First-principles data

r²SCAN+D3(BJ) run on PtMoW2Te8 [Pm] finished: mean interatomic distance between molybdenum and its 8 nearest neighbouring atoms = 2.801 Å, mean interatomic distance between platinum and its 8 nearest neighbouring atoms = 2.817 Å
PBEsol run on Ir2MoRuSi8 [P2/m] finished: mean interatomic distance between molybdenum and its 8 nearest neighbouring atoms = 2.492 Å, mean interatomic distance between iridium and its 8 nearest neighbouring atoms = 2.483 Å